Q: What does PBE give for a (11-20)-oriented hexagonal BrNTi2 surface [P-6m2, #187] (7.7-Å-thick slab)?
A: The surface energy γ is 0.40 J/m².

Q: What does SevenNet-0 (machine-learned potential) give for a (11-20)-oriented trigonal AlGaNP surface [P3m1, #156] (8.9-Å-thick slab)?
A: The surface energy γ is 0.41 J/m².

Q: What does PBE give for a (11-20)-oriented trigonal Al2AsP surface [P3m1, #156] (9.9-Å-thick slab)?
A: The surface energy γ is 0.70 J/m².

Task: estimate the PBEsol result for a (11-20)-oriented rhombohedral MgPbSSe surface [R3m, #160] (4.0-Å-thick slab) (remark: doubtful: it includes the strain energy of another functional's geometry).
Answer: surface energy γ 0.35 J/m²